[DFT (r2SCAN)] Si substituting for Al at the coincidence interface of NiAl(110) with bcc Ta(110), substituting on the most open Al site, one solute atom per 0.70 nm², matched at 2:3 surface cells, rotated by 0°, Ta strained by 0.1% and 0.1% (remark: not checked against measurements; an idealized interface, with no sites tried inside the Ta): energy of the segregated solute minus that of the solute on a substitutional site in bulk NiAl = -0.32 eV
[DFT (r2SCAN)] Si substituting for Ni at the Σ5 (210)[001] symmetric tilt grain boundary in CsCl-type NiAl, substituting for Ni 0.3 Å from the boundary plane, one solute atom per 0.73 nm² (remark: not checked against measurements): energy of the segregated solute minus that of the solute on a substitutional site in bulk NiAl = -1.37 eV
[DFT (r2SCAN)] silicon substituted for nickel at the coincidence interface of NiAl(110) and oxygen-terminated alpha-quartz SiO2(0001), substituting for Ni 0.8 Å from the interface plane, one solute atom per 1.74 nm², matched at 15:8 surface cells, rotated by 30°, SiO2 strained by 2.9% and 0.8% (remark: not checked against measurements; an idealized interface, with no sites tried inside the SiO2; the partner has distorted): energy of the segregated solute minus that of the solute on a substitutional site in bulk NiAl = -1.94 eV
[DFT (r2SCAN)] Ni in place of Al at the NiAl(110) / 3C-SiC(111) (Si-terminated) coincidence interface, one antisite atom per 1.16 nm², matched at 10:14 surface cells, rotated by 10.9°, SiC strained by 1.4% and -0.6% (remark: not checked against measurements; an idealized interface, with no sites tried inside the SiC): E_seg at the most stable segregation site, relative to a substitutional site in bulk NiAl (negative if bound) = -0.39 eV